crystal, case, method, remark, Bader charge state (average net charge) of newly added H attached to 1 O [e], average H–O bond length of added H bonded to 1 O [Å]
"wurtzite-phase ZnO(0001), hydroxylated at 5.6 bridging OH per nm², with a subsequently adsorbed load of 0.9 HCl per nm²", in-plane supercell area: 1.08 nm2, r2SCAN+rVV10, "a rebuilt layer, which a real surface needn't reach; the polar slab has an unscreened field", 0.62, 0.985